First-principles data

We ran r2SCAN+D3(BJ) on a neutral selenium-on-platinum antisite (site 2 of 3) in ordered PtSe1.6Te0.4 (P-3m1, no. 164) (45-atom cell) and found that its mean outward shift of the defect site's first shell of neighbours is 0.142 Å and its largest shift of a host atom is 0.146 Å.
When a neutral tellurium vacancy defect (next to 1 Ca, 3 Pb and 2 Sn) in CaPb2SnTe4 (P2/m, no. 10) (32-atom cell) is calculated with r2SCAN, the mean outward shift of the defect site's first shell of neighbours is -0.125 Å and the largest shift of a host atom is 0.511 Å.
When a neutral silver-on-potassium antisite in K2AgCoH6 (P-3m1, no. 164) (30-atom cell) is calculated with r2SCAN, the mean outward shift of the defect site's first shell of neighbours is -0.103 Å and the largest shift of a host atom is 0.242 Å.
When a neutral Rh vacancy in RhNiCu2Al4 (Amm2) (32-atom cell) is calculated with r2SCAN, the mean outward shift of the defect site's first shell of neighbours is -0.033 Å and the largest shift of a host atom is 0.095 Å.
We ran r2SCAN on a neutral aluminum vacancy defect (site 2 of 2) in ordered Ga0.75Al0.25As0.125Sb0.875 (P3m1, no. 156) (48-atom cell) and found that its mean outward shift of the defect site's first shell of neighbours is -0.284 Å and its largest shift of a host atom is 0.333 Å.
When a neutral zinc vacancy defect in Y4ZnN3 (P6_3/mmc, no. 194) (48-atom cell) is calculated with r2SCAN, the mean outward shift of the defect site's first shell of neighbours is -0.004 Å and the largest shift of a host atom is 0.087 Å.
When a neutral aluminum vacancy defect in TiAlV2C4 (P-1, no. 2) (32-atom cell) is calculated with r2SCAN, the mean outward shift of the defect site's first shell of neighbours is 0.037 Å and the largest shift of a host atom is 0.103 Å.
When a neutral lanthanum-on-strontium antisite in Sr2LaCu9 (C2/m, no. 12) (36-atom cell) is calculated with r2SCAN, the mean outward shift of the defect site's first shell of neighbours is -0.020 Å and the largest shift of a host atom is 0.049 Å.
When a neutral magnesium-on-gallium antisite (site 1 of 3) in MgGa5 (C2/m, no. 12) (36-atom cell) is calculated with r2SCAN, the mean outward shift of the defect site's first shell of neighbours is 0.006 Å and the largest shift of a host atom is 0.161 Å.
When a neutral cadmium vacancy defect (site 1 of 2) in cadmium oxide (P6_3mc, no. 186) (32-atom cell) is calculated with r2SCAN, the mean outward shift of the defect site's first shell of neighbours is 0.312 Å and the largest shift of a host atom is 0.780 Å.
We ran r2SCAN on a neutral rhodium vacancy defect in RhCuZn6 (Pmm2, no. 25) (32-atom cell) and found that its mean outward shift of the defect site's first shell of neighbours is -0.019 Å and its largest shift of a host atom is 0.094 Å.
When a neutral Ca-on-In antisite (5-fold site) in Ca2Zn4In3Ga (P-4m2) (30-atom cell) is calculated with r2SCAN (remark: doubtful: a reported test of magnetic order or of stability may not show what is said of it), the mean outward shift of the defect site's first shell of neighbours is 0.313 Å and the largest shift of a host atom is 1.741 Å.